With PBEsol with ACBN0's U's, we obtain for hexagonal MnTe a site-averaged ACBN0 Hubbard correction U for the p manifold of the anion with the highest electronegativity of 3.2 eV.

Calculations on NiN2O2F4 in P-1 with PBEsol with ACBN0's U's yield a site-averaged ACBN0 Hubbard correction U for the p manifold of the anion with the highest electronegativity of 7.1 eV.